| Compound | Case | Functional | Remark | Result |
|---|---|---|---|---|
| the reaction SiH4* → SiH3* + H* on Si-terminated Mo3Si(110) precovered with 17.7 Si per nm² | 1.35 nm² cell | r2SCAN+rVV10//rev-vdW-DF2 | the same calculation in rev-vdW-DF2 missed its lab check on clean surfaces' barriers; the surface itself rearranges; the layer rearranges into a lower form than its reference; the saddle has no imaginary mode on a rigid slab; the search may have missed a lower arrangement of the layer | activation energy of the reverse reaction from the separately adsorbed products 1.62 eV |
| reaction H2* → 2 H* on Si-terminated PtSi(011) (axes b < a < c) precovered with 15.8 Si per nm² | 1.58 nm² surface supercell | r2SCAN+rVV10//rev-vdW-DF2 | the same calculation in rev-vdW-DF2 missed its lab check on clean surfaces' barriers; the surface itself rearranges; the layer rearranges into a lower form than its reference; an adsorbed state may be short-lived; the search may have missed a lower arrangement of the layer | activation energy of the reverse reaction from the separately adsorbed products 1.85 eV |
| reaction OH* → H* + O* on Al/Rh-terminated RhAl(110) precovered with 5.9 Al(CH3) per nm² | 1.01 nm² surface supercell | optB88-vdW//rev-vdW-DF2 | the same calculation in rev-vdW-DF2 missed its lab check on clean surfaces' barriers; an adsorbed state may be short-lived; the layer rearranges into a higher form than its reference, and a lower one may exist; only an estimate, as no saddle converged | activation energy of the reverse reaction from the separately adsorbed products 0.37 eV |
| dissociation of adsorbed SiH3CH3 into adsorbed SiH2CH3 and adsorbed H on Ni-terminated δ-Ni2Si(100), axes ordered b < a < c, at a CH3 precoverage of 7.6 nm⁻² | 1.05 nm² surface supercell | rev-vdW-DF2 | this method missed its lab check on clean surfaces' barriers; the surface itself rearranges; the layer rearranges into a higher form than its reference, and a lower one may exist; the search may have missed a lower arrangement of the layer; getting through the layer probably has a higher barrier | activation energy of the reverse reaction from the separately adsorbed products 0.31 eV |
| CH3CH2I* dissociation to C2H5* and I* on Ir(111) with 1.9 preadsorbed methylcyclopentadienyl groups per nm² | 1.61 nm² surface supercell | RPBE//rev-vdW-DF2 | further bonds break past the saddle | activation energy of the reverse reaction from the separately adsorbed products 1.55 eV |
| the reaction Si3H8* → SiH3SiH2SiH2* + H* on Co/Si-terminated CoSi(100) precovered with 0.6 iPr-dad per nm² | 1.56 nm² cell, iPr-dad: 1,4-diisopropyl-1,4-diazabutadiene | r2SCAN+rVV10//rev-vdW-DF2 | the same calculation in rev-vdW-DF2 missed its lab check on clean surfaces' barriers; an adsorbed state may be short-lived; the slab's lower magnetic state isn't used | activation energy of the reverse reaction from the separately adsorbed products 1.16 eV |
| CH2C(O)CHCCH* dissociation to CH2CCHCCH* and O* on the Al/Ir-terminated IrAl(110) surface at a preadsorbed Al coverage of 11.7 nm⁻² | 1.02 nm² surface supercell | r2SCAN+rVV10//rev-vdW-DF2 | the same calculation in rev-vdW-DF2 missed its lab check on clean surfaces' barriers; the surface itself rearranges; an adsorbed state may be short-lived | activation energy of the reverse reaction from the separately adsorbed products 2.22 eV |
| reaction SiH3Cl* → SiH3* + Cl* on Si-terminated MnP-type RhSi(011) (axes b < a < c) precovered with 4.4 PF3 per nm² | 1.58 nm² surface supercell | optB88-vdW//rev-vdW-DF2 | the same calculation in rev-vdW-DF2 missed its lab check on clean surfaces' barriers | activation energy of the reverse reaction from the separately adsorbed products 1.71 eV; saddle-point energy with respect to the gaseous reactant 0.99 eV |